Simulation summary

## NbZr3C4 in Pmmm, orthorhombic
HSE06 results
DOS within ~0.2 eV of EF: 0.181 states/eV per atom

## KSrHgSb in F-43m
PET-MAD-S 1.6 (machine-learned potential) results
ΔEf: -0.8 eV per atom

## TaRu3Si2 in P4/mmm, tetragonal
r2SCAN+D3(BJ)-ATM results
calculated energy gap: 0.0 eV

## MgCd3Se2Te2 in Cmm2, orthorhombic
PBEsol results
remark: doubtful
static dielectric constant κ: 11

## Mg5AsP7 in Cm, monoclinic
HSE06 results
calculated energy gap: 1.0 eV

## Y2ZnIn in Fm-3m, cubic
r²SCAN results
lattice constant a: 7.340 angstrom
D_calc: 6.013 g/cm3
mean nearest-neighbor separation: 3.178 angstrom
minimum first-shell distance around Y: 3.178 angstrom
distance from Y to its farthest first-shell neighbor: 3.178 angstrom

## W2PtPd3 in Pmm2, orthorhombic, in the unit cell of Nb2PtPd3
optB88-vdW results
DOS within ~0.2 eV of EF: 0.615 states/eV per atom

## Cu4TiTe4 in I-42m, tetragonal, uniaxial strain ∥ [110]: +0.75%
LDA results
average volume per atom: 23 A^3/atom

## Au2CdSnTe4 in I-42m, tetragonal
PET-MAD-S 1.6 (machine-learned potential) results
remark: without LO-TO splitting
highest Γ-point phonon frequency: 170 cm^-1

## RbCdIrBr4Cl2 in C2, monoclinic, +2.4% biaxial strain parallel to (100)
MACE-MPA-0+D3(BJ) (machine-learned potential) results
strain energy: 1.839 meV atom⁻¹
mean biaxial stress (tension positive): 0.392 GPa

## As (arsenic) in R-3m, rhombohedral
HSE06+D3(BJ) results
calculated energy gap: 1.0 eV
lab value: As (amorphous): band gap = 1.18 eV (300 K)

## wurtzite zinc(II) sulfide, P = 4 GPa
PBEsol results
lowest zone-center optical phonon frequency (negative if imaginary): 64.55 cm^-1
κl,avg (300 K): 42.94 W m⁻¹ K⁻¹
κ_lat ⊥ c at 300 K: 43.05 W m⁻¹ K⁻¹
lattice thermal conductivity in the c direction at 300 K: 42.72 W m⁻¹ K⁻¹
average lattice thermal conductivity of the isotopically pure crystal at 300 K: 50.45 W m⁻¹ K⁻¹
lab value: ZnS (cubic, F-43m) at ambient pressure: thermal conductivity = 0.27 W/(cm K), or 27 W/(m K) (300 K); ZnS (wurtzite, P63mc) at ambient pressure: thermal conductivity = 27 W/(m K) (in the basal plane)

## RbBrF2 in P63/mmc, +2.25% shear strain between [0001] and [1-100]
LDA results
strain energy: -0.106 meV atom⁻¹
shearing stress (τ): -0.062 GPa

## SrNa2SiSSe3 in Cm, monoclinic
r²SCAN results
ΔEf: -1.4 eV per atom

## Tl3In2I5 in C2/m, monoclinic
BLYP results
remark: doubtful: it includes the strain energy of another functional's geometry
ΔEf: -0.7 eV per atom

## InGa3N4 in R3m, rhombohedral
HSE06 results
lattice constant a: 3.262 angstrom
c-axis length: 32.19 angstrom
D_calc: 6.382 g/cm3
mean nearest-neighbor separation: 1.960 angstrom
minimum first-shell distance around In: 2.077 angstrom
distance from In to its farthest first-shell neighbor: 2.162 angstrom

## WMoRu2 in Pmmm, orthorhombic, in the unit cell of WMoPt2
PET-OMAD-S (machine-learned potential) results
remark: without LO-TO splitting
highest Γ-point phonon frequency: 201 cm^-1

## InPS in P21/m
PBEsol results
D_calc: 4.930 g/cm3
mean nearest-neighbor separation: 2.505 angstrom
lattice constant a: 3.916 angstrom
unit cell dimension b: 3.662 angstrom
c-axis length: 8.370 angstrom
β (conventional cell): 93.72 degrees

## CsRb2NbSe3Te in Cm, +3% uniaxial strain along [010]
HSE06 results
lattice constant a: 9.037 angstrom
unit cell dimension b: 11.20 angstrom
c-axis length: 7.691 angstrom
D_calc: 3.843 g/cm3
mean nearest-neighbor separation: 2.831 angstrom
minimum first-shell distance around Rb: 3.406 angstrom

## CdHg4Zn3Se8 in P3m1, on the lattice of CdHg4Zn3S8
r²SCAN results
mean nearest-neighbor separation: 2.449 angstrom
average Se-site bond length (4 nearest neighbors): 2.484 angstrom

## Rb2MgC2O6 in R-3m
PBEsol results
lowest zone-center optical phonon frequency (negative if imaginary): 72.74 cm^-1
orientationally averaged electronic relative permittivity εr,∞: 2.672
mean long-wavelength refractive index: 1.635
linear birefringence (e-ray index minus o-ray index): -0.170

## MoW3C4 in Cm, monoclinic
r²SCAN results
DOS within ~0.4 eV of EF: 0.430 states/eV per atom
G_VRH: 88.28 GPa
Young's modulus E in the Hill approximation: 230.0 GPa
highest phonon frequency at q = 0 for the cell used in the calculation: 678.5 cm^-1
enthalpy of mixing ΔH_mix from the Cmcm end members WC and MoC: -4.390 meV atom⁻¹
Voigt-Reuss-Hill Poisson ratio ν_VRH: 0.303

## K2CdSiSe4 in I-4
PET-OMat-S+D3(BJ) (machine-learned potential) results
average volume per atom: 29 A^3/atom

## Hf3NbCN3 in P4/mmm, tetragonal
HSE06 results
DOS within ~0.2 eV of EF: 0.267 states/eV per atom

## RhCo2Al3 in P4/mmm
HSE06 results
calculated energy gap: 0.0 eV

## Ni7Au in Fm-3m
HSE06 results
remark: doubtful: the cells may be in different spin or electronic states, so their differences needn't come from the stated change; without LO-TO splitting
highest Γ-point phonon frequency: 278 cm^-1

## Mg3ZnTe4 in P-43m, cubic, +3% biaxial strain parallel to (111)
HSE06 results
calculated smallest direct gap: 2.421 eV

## OsGaIn in I4mm, tetragonal
PET-OMat-S (machine-learned potential) results
single-crystal elastic constant C44: 89.80 GPa
Voigt-Reuss-Hill Poisson ratio ν_VRH: 0.267
polycrystalline longitudinal elastic wave velocity vl: 4.258 km s⁻¹
polycrystalline transverse sound velocity: 2.403 km s⁻¹
Debye temperature derived from elastic moduli: 310.1 K

## Ag2Zn2In2Se5S in P1, triclinic
r²SCAN results
calculated energy gap: 0.4 eV

## MgRu2Al3 in P4/mmm, tetragonal
MACE-MPA-0 (machine-learned potential) results
bulk elastic modulus: 130 GPa

## Pt3Rh in P-6m2, hexagonal
PBEsol results
remark: doubtful
ρ(300 K): 18 μΩ cm

## Mg3Pd2Cu in P4/mmm
PET-OMAD-S (machine-learned potential) results
bulk elastic modulus: 87 GPa